First-principles data

According to GGA-PBE, Na2LiCu3Cl6 (P31m) has a volume of 22.9 Å³ per atom.
At the GGA-PBE level, In2AlP2As (P3m1) shows a lattice constant a of 4.162 Å, a lattice constant c of 10.18 Å, a density of 4.278 g/cm³, a mean distance to the nearest neighbour of 2.494 Å and a shortest distance between two atoms of 2.374 Å.
At the GGA-PBEsol level, the NbNO (110) surface (I4_1md) (8.4 Å thick film) (remark: doubtful: it includes the strain energy of another functional's geometry) shows a surface energy of 1.36 J/m².
At the PET-OMAD-S+D3(BJ) (machine-learned potential) level, La4S3Se3 (Pmc21) shows a shear modulus (Hill average) of 18.30 GPa, a Young's modulus (Hill average) of 49.40 GPa and a Poisson's ratio (Hill average) of 0.350.
At the PW91 level, Pt (Fm-3m) (remark: doubtful) shows a density of states within about 0.4 eV of the Fermi level of 1.575 states/eV per atom.
At the AM05 level, B substituting for C in rock-salt TiC (Fm-3m) (1 in 16) shows a density of states within about 0.4 eV of the Fermi level of 0.174 states/eV per atom.
At the GGA-PBEsol level, the 3C-Ag (001) surface (12.2 Å thick film) shows a mean distance to the nearest neighbour of 2.848 Å, a distance between the film's outermost nuclei of 10.09 Å and a shortest distance between two atoms of 2.839 Å.
At the GGA-PBE level, a neutral interstitial Cu atom in B3 AlAs (54 atoms per supercell) shows a largest shift of a host atom of 0.081 Å.
At the MACE-MPA-0 (machine-learned potential) level, the TiSi (010) surface (Cmmm) (4.1 Å thick film) shows a surface energy of 1.19 J/m².
At the GGA-PBEsol level, an As atom occupying a S lattice site in β-Zr2N2S (As doping level: 12.5%) (remark: doubtful) shows a net spin moment of the cell of 0.333 μB and a largest spin moment on one atom of 0.099 μB.
As measured, CdTe (F-43m) has an electron affinity of 4.5 eV (300 K). At the PBE0@PBE level, the zinc-blende CdTe (110) surface (9.4 Å thick film) shows an electron affinity of 3.39 eV.
At the vdW-DF-C09 level, a sheet of BiVC2 (P3m1) (2 layers) shows a density of states within about 0.2 eV of the Fermi level of 0.483 states/eV per atom.
According to GGA-PBE, Se substituting for P in Zr2Ge2PCl (P4mm) (1 in 4) has a substitution energy of -0.57 eV.
At the HSE06 hybrid DFT level, La2O2Te (I4/mmm) shows a theoretical band gap of 2.88 eV.
At the PBE+D3(BJ) level, a 2D form of vulcanite (CuTe) (number of layers: 3) shows a cleavage energy of 0.59 J/m².
According to SevenNet-l3i5 (machine-learned potential), Mn4Fe8Co3Ni (I4mm) (remark: doubtful: it relaxed to a cell whose proportions differ from the given one's by over 8%) has a highest zone-centre vibration of the computed cell of 340.9 cm⁻¹ and an energy of mixing from MnFe2Co and MnFe2Ni in the P4mm structure of 0.616 meV/atom.
According to GGA-PBE, the Ta2O5 (010) surface (Cmmm) (19.5 Å thick film) (remark: doubtful: it includes the strain energy of another functional's geometry) has a surface energy of 0.53 J/m².
According to PW91, Ni3Al4 (R-3m) has a density of states within about 0.4 eV of the Fermi level of 0.612 states/eV per atom.
At the vdW-DF-C09 level, a 2D form of Zr3Se2S4 (P-1) (1-layer) shows an ionization potential of 6.16 eV.
At the GGA-PBE level, a (110) film of LiAl (about 11 Å thick, with Zn for the outermost Li) (remark: doubtful) shows a density of states within about 0.2 eV of the Fermi level of 0.354 states/eV per atom.
According to GGA-PBEsol, a N atom occupying a C lattice site in alpha-Nb2C (Pnma) (site fraction 1/8) has a substitution energy of -1.58 eV.
At the WC level, the Heusler MnNi2Sb (110) surface (Fm-3m) (4.2 Å thick film) shows a density of states within about 0.2 eV of the Fermi level of 0.770 states/eV per atom, a spin polarisation near the Fermi level of -18.36 % and a largest spin moment on one atom of 3.710 μB.
According to HSE06 hybrid DFT, the NaSnN (11-20) surface (P6_3mc) (5.0 Å thick film) has an ionization potential of 4.09 eV.
According to r2SCAN meta-GGA, a 2D form of Al5InTe3Se3 (remark: doubtful) has an electron affinity of 3.85 eV.